Ca2LaPt2PdSn3 (space group Amm2) by PBEsol => elastic Debye temperature 251.5 K
CoSnAl2 (space group Cmcm), same cell size and shape as CoGaAl2 by PBEsol => elastic Debye temperature 414.2 K